DFT results

Formula & Space group & Method & ρ$_{calc}$ [g/cm^3] \\
\hline
Y2Pt3AuSn4 & P-4m2 & r²SCAN & 10.8 \\
CoRh$_4$Zn$_2$Ge & P4/mmm, No. 123 & r²SCAN & 10.6 \\